{"formula": "a-InGaZnO₄ (6.9 OH/nm²)", "case": "reaction O-H* + SiHCl3 → O-SiHCl2* + HCl (first ligand exchange), computational cell spanning 1.16 nm^2", "xc": "r²SCAN+rVV10", "remark": "one patch of a glass that a learned potential made", "length of the new Si-O bond in the product [Å]": 1.58}